gas-phase reaction TeH(SMe) → TeH + SMe
functional: PBE0-D3(BJ)
d_reactant(Te-S), leaving ligand: 2.366 Å
total Wiberg-Mayer bond order to the leaving ligand: 1.01
relaxed force constant (1/compliance constant) of the scissile bond: 209 N/m
Bader fragment charge of the leaving ligand before dissociation: -0.25 e
vertical electronic dissociation energy (unrelaxed fragments): 241 kJ/mol